First-principles data

When lithiowodginite (Ta<sub>3</sub>LiO<sub>8</sub>) is calculated with r2SCAN meta-GGA, the formation enthalpy is -3.04 eV atom⁻¹.

We ran r2SCAN meta-GGA on GdGa23B8N32 [P1] and found that its formation enthalpy is -0.65 eV atom⁻¹.

When Hf3TaRu4 [Im-3m] is calculated with r2SCAN meta-GGA, the formation enthalpy is -0.73 eV atom⁻¹.

We ran r2SCAN meta-GGA on Ta<sub>2</sub>CSb<sub>2</sub> [P-3m1, trigonal] and found that its formation enthalpy is -0.33 eV atom⁻¹.

We ran r2SCAN meta-GGA on Ag3AsO4 [P-43n] and found that its formation enthalpy is -0.75 eV atom⁻¹. In the lab, it shows a formation enthalpy of -634.3 kJ/mol (298 K).

When Cu<sub>5</sub>BaSi<sub>3</sub> [Cmcm, orthorhombic] is calculated with r2SCAN meta-GGA, the formation enthalpy is -0.23 eV atom⁻¹.

We ran r2SCAN meta-GGA on Nb<sub>13</sub>Yb<sub>6</sub>C<sub>18</sub> [R-3, rhombohedral] and found that its formation enthalpy is -0.57 eV atom⁻¹.

We ran r²SCAN+rVV10 on MgBa<sub>2</sub>Se<sub>3</sub> [Pnma, orthorhombic] and found that its formation enthalpy is -2.10 eV atom⁻¹.

We ran r²SCAN+U on Mn<sub>8</sub>ZnCa<sub>7</sub>Te<sub>8</sub>O<sub>48</sub> [P312, trigonal] and found that its formation enthalpy is -1.98 eV atom⁻¹.

When AlZn<sub>2</sub>MgLiSe<sub>5</sub> [P3m1, trigonal] is calculated with r2SCAN meta-GGA, the formation enthalpy is -1.03 eV atom⁻¹.

We ran r²SCAN+rVV10 on vanadium dioxyfluoride [P2<sub>1</sub>/c, monoclinic] and found that its formation enthalpy is -2.65 eV atom⁻¹.

When InLiSeS [C2/m, monoclinic] is calculated with r²SCAN+rVV10, the formation enthalpy is -1.03 eV atom⁻¹.

When TcTi<sub>11</sub>Pb<sub>12</sub>O<sub>36</sub> [P4mm, tetragonal] is calculated with r2SCAN meta-GGA, the formation enthalpy is -2.45 eV atom⁻¹.

We ran r²SCAN+rVV10 on niobium dioxide bromide [Pnma, orthorhombic] and found that its formation enthalpy is -2.37 eV atom⁻¹.

We ran DFT (PBEsol) on neodymium tantalate [I222, orthorhombic] and found that its formation enthalpy is -3.17 eV atom⁻¹.

When Ti<sub>3</sub>Si<sub>5</sub>Sb [Pmmn, orthorhombic] is calculated with r2SCAN meta-GGA, the formation enthalpy is -0.53 eV atom⁻¹.

When Ni<sub>5</sub>Ge<sub>3</sub> [I4/mmm, tetragonal] is calculated with r2SCAN meta-GGA, the formation enthalpy is -0.07 eV atom⁻¹.

We ran r²SCAN+rVV10 on InTe3 [Cmcm] and found that its formation enthalpy is -0.19 eV atom⁻¹.

We ran r2SCAN meta-GGA on TcTi<sub>4</sub>La<sub>6</sub>Sb<sub>6</sub>SiO<sub>36</sub> [P3, trigonal] and found that its formation enthalpy is -2.72 eV atom⁻¹.

We ran r2SCAN meta-GGA on La3B3N [R3m] and found that its formation enthalpy is -0.73 eV atom⁻¹.

We ran r2SCAN meta-GGA on titanium(III) oxide [Immm, orthorhombic] and found that its formation enthalpy is -3.16 eV atom⁻¹. When Ti2O3 (R-3c) is measured, the formation enthalpy is -3.18 eV/atom (298 K).

We ran r2SCAN meta-GGA on Al<sub>6</sub>MgO<sub>10</sub> [Cm, monoclinic] and found that its formation enthalpy is -3.25 eV atom⁻¹.

When BeVTi<sub>35</sub>Ge<sub>35</sub> [P1, triclinic] is calculated with r2SCAN meta-GGA, the formation enthalpy is -0.61 eV atom⁻¹.

When Ir<sub>2</sub>ScY [Fm-3m, cubic] is calculated with r2SCAN meta-GGA, the formation enthalpy is -0.93 eV atom⁻¹.